{"compound": "ZnN6", "space_group": "C2", "system": "(010)-plane biaxial strain: +2.4%", "method": "r²SCAN0", "computed energy gap [eV]": 6.0}
{"compound": "IrYGe2", "space_group": "Cmcm", "system": "pressure: 9 GPa", "method": "DFT (r2SCAN)", "computed energy gap [eV]": 0.0}
{"compound": "Na2AgCl3", "space_group": "P-3m1", "system": "at the lattice parameters of KNa2Cl3", "method": "DFT-PBEsol", "computed energy gap [eV]": 2.4}
{"compound": "TaMg3O4", "space_group": "Cmmm", "system": "at the lattice parameters of Mg3VO4", "method": "hybrid DFT (HSE06)", "remark": "doubtful: a missing or small moment may come from starting with too little spin, or none", "computed energy gap [eV]": 0.0}
{"compound": "VS", "space_group": "I41md", "method": "hybrid DFT (HSE06)", "computed energy gap [eV]": 0.0}
{"compound": "MnCd4S4Se", "space_group": "I-4", "system": "ferromagnetic", "method": "mBJ", "computed energy gap [eV]": 2.1}
{"compound": "AlGaIn4N6", "space_group": "P3", "method": "LAK", "computed energy gap [eV]": 1.0}
{"compound": "CoMnTi6", "space_group": "I4/mmm", "system": "pressure: 6 GPa", "method": "DFT (r2SCAN)", "computed energy gap [eV]": 0.0}
{"compound": "Ti3Se5", "space_group": "C2/c", "method": "vdW-DF-C09", "computed energy gap [eV]": 0.0}
{"compound": "Cd3BeTe4", "space_group": "I-42m", "system": "[100]–[001] shear strain: +1.12%", "method": "LC-ωPBE", "computed energy gap [eV]": 6.4}
{"compound": "Al5Ru3Ti", "space_group": "Imm2", "system": "pressure: 7.5 GPa", "method": "TASK", "computed energy gap [eV]": 0.0}
{"compound": "RbAsH4", "space_group": "C2", "method": "DFT-PBEsol", "computed energy gap [eV]": 1.6}